{"compound": "Cd2ZnTe3", "space_group": "Cm", "method": "PBE", "hole mass (harmonic mean over directions) [m_e]": 0.151, "shear modulus (Hill average) [GPa]": 15.51, "Young's modulus (Hill average) [GPa]": 40.87, "Poisson's ratio (Hill average)": 0.318, "longitudinal speed of sound in a polycrystal [km/s]": 3.252}
{"compound": "ScGe2SbTe5", "space_group": "#156", "method": "rev-vdW-DF2", "hole mass (harmonic mean over directions) [m_e]": 0.126}
{"compound": "SnSi2Ge3", "space_group": "#20", "method": "GLLB-SC", "hole mass (harmonic mean over directions) [m_e]": 0.117}
{"compound": "Na3VO4", "space_group": "I-42m", "system": "on the lattice of Ag3VO4", "method": "PBEsol", "remark": "doubtful", "hole mass (harmonic mean over directions) [m_e]": 5.257}
{"compound": "Mo2SSe3", "space_group": "#31", "system": "biaxially strained by -1.6% in the (001) plane", "method": "r2SCAN+D3(BJ)", "hole mass (harmonic mean over directions) [m_e]": 0.977, "energy relative to the unstrained cell [meV/atom]": 8.190, "mean in-plane stress, positive in tension [GPa]": -4.077}
{"compound": "Sc2Sn2O7", "space_group": "Fd-3m", "method": "PBEsol", "hole mass (harmonic mean over directions) [m_e]": 1.014}
{"compound": "SnZnTe2 (tin zinc telluride)", "space_group": "#187", "method": "r2SCAN+rVV10", "hole mass (harmonic mean over directions) [m_e]": 0.628}
{"compound": "zirconia (ZrO2)", "space_group": "#137", "system": "biaxially strained by -2.4% in the (110) plane", "method": "revPBE", "remark": "doubtful", "hole mass (harmonic mean over directions) [m_e]": 1.436}
{"compound": "Ga4PAs3", "space_group": "#7", "system": "biaxially strained by +3% in the (010) plane", "method": "PBEsol", "remark": "doubtful: the gap is so narrow that the bands may be inverted", "hole mass (harmonic mean over directions) [m_e]": 0.050}
{"compound": "WMo3S6Te2", "space_group": "#44", "system": "biaxially strained by -1.5% in the (010) plane", "method": "r2SCAN+D3(BJ)", "remark": "doubtful: two programs disagree under rev-vdW-DF2", "hole mass (harmonic mean over directions) [m_e]": 1.990}
{"compound": "HfSi5N8", "space_group": "Pm", "method": "AM05", "hole mass (harmonic mean over directions) [m_e]": 1.119}
{"compound": "Ba3SnTi2O9 (barium tin titanium oxide)", "space_group": "#123", "system": "at 4 GPa", "method": "AM05", "remark": "doubtful", "hole mass (harmonic mean over directions) [m_e]": 1.141}
{"compound": "TiO2", "space_group": "P3121", "system": "+1% uniaxial strain along [11-20]", "method": "mBJ", "remark": "doubtful", "hole mass (harmonic mean over directions) [m_e]": 2.333, "observed": "unstrained TiO2 (anatase, I41/amd): hole mass 0.8 m_e"}
{"compound": "SnSi5C6", "space_group": "#156", "system": "biaxially strained by -2.4% in the (0001) plane", "method": "GLLB-SC", "hole mass (harmonic mean over directions) [m_e]": 0.641}
{"compound": "Cu4OS", "space_group": "#215", "method": "PBEsol", "hole mass (harmonic mean over directions) [m_e]": 0.338, "elastic constant C11 [GPa]": 106.4, "elastic constant C12 [GPa]": 97.27, "elastic constant C44 [GPa]": -0.91}
{"compound": "Pb2ZnSeTe2", "space_group": "#156", "method": "revTPSS", "hole mass (harmonic mean over directions) [m_e]": 0.574}
{"compound": "BSb", "space_group": "F-43m", "method": "PBE+D3", "hole mass (harmonic mean over directions) [m_e]": 0.210}
{"compound": "NaAgSe (sodium silver selenide)", "space_group": "#129", "method": "revPBE", "remark": "doubtful: the gap is so narrow that the bands may be inverted", "hole mass (harmonic mean over directions) [m_e]": 0.157}
{"compound": "Ba2ZrTiO6 (barium zirconium titanium oxide)", "space_group": "#38", "method": "PBE", "hole mass (harmonic mean over directions) [m_e]": 1.367}
{"compound": "ScGaAl2O6", "space_group": "R3", "method": "SCAN", "remark": "doubtful", "hole mass (harmonic mean over directions) [m_e]": 1.260}
{"compound": "molybdenum dibromide dioxide (MoO2Br2)", "space_group": "#9", "method": "r²SCAN", "remark": "doubtful", "hole mass (harmonic mean over directions) [m_e]": 1.406}
{"compound": "Cd3ZnS4 (cadmium zinc sulfide)", "space_group": "#6", "method": "PBEsol", "hole mass (harmonic mean over directions) [m_e]": 0.309}
{"compound": "LiBiTiSnO6", "space_group": "R3", "method": "revTPSS", "hole mass (harmonic mean over directions) [m_e]": 2.208}
{"compound": "CsCu2Cl3 (cesium copper chloride)", "space_group": "#63", "system": "(001) plane strained biaxially by +4.5%, remaining dimensions unchanged", "method": "PBE", "remark": "doubtful", "hole mass (harmonic mean over directions) [m_e]": 4.596}